Simulation summary

PBEsol gives La2Ir2Ni (space group Immm, #71) a computed bandgap energy of 0.00 eV.